{"formula": "cubic Ca4Te3O", "sg": "Pm-3m", "xc": "PET-MAD-S 1.6 (machine-learned potential)", "Θ_D (elastic) [K]": 297.5}
{"formula": "tetragonal YAgS2", "sg": "P-421m", "xc": "PBEsol", "Θ_D (elastic) [K]": 304.3}
{"formula": "orthorhombic Nb4Pt", "sg": "Fmmm", "xc": "PBEsol", "Θ_D (elastic) [K]": 300.6}
{"formula": "orthorhombic In4GaP4Sb", "sg": "Imm2", "xc": "PBEsol", "Θ_D (elastic) [K]": 274.6}
{"formula": "tetragonal CaYPt2", "sg": "P4/mmm", "xc": "HSE06", "Θ_D (elastic) [K]": 226.4}
{"formula": "orthorhombic CaZrNb2B8", "sg": "Immm", "xc": "PBEsol", "Θ_D (elastic) [K]": 968.1}
{"formula": "orthorhombic LiZr3", "sg": "Cmcm", "xc": "r2SCAN", "Θ_D (elastic) [K]": 230.9}
{"formula": "monoclinic Ag2ThAu2Se4", "sg": "C2/m", "xc": "PBEsol", "Θ_D (elastic) [K]": 128.9}
{"formula": "orthorhombic K3F2Br", "sg": "Immm", "xc": "SG4", "Θ_D (elastic) [K]": 224.5}
{"formula": "orthorhombic In5NP3As", "sg": "Imm2", "xc": "GFN1-xTB (tight binding)", "Θ_D (elastic) [K]": 233.6}
{"formula": "cubic MgYPdGa", "sg": "F-43m", "xc": "PBEsol", "Θ_D (elastic) [K]": 265.2}
{"formula": "Pb2SiGe2", "sg": "Cm", "xc": "r2SCAN", "Θ_D (elastic) [K]": 210.5}
{"formula": "orthorhombic W4MoC5", "sg": "Amm2", "xc": "PBEsol", "Θ_D (elastic) [K]": 677.9}
{"formula": "Rb4AuBr3", "sg": "Cmmm", "xc": "PET-OMat-S (machine-learned potential)", "Θ_D (elastic) [K]": 116.7}
{"formula": "MgHfAg4", "sg": "Cmmm", "xc": "PBEsol", "Θ_D (elastic) [K]": 241.0}
{"formula": "trigonal Pb2CdS2Se", "sg": "P-3m1", "xc": "PBEsol", "Θ_D (elastic) [K]": 208.9}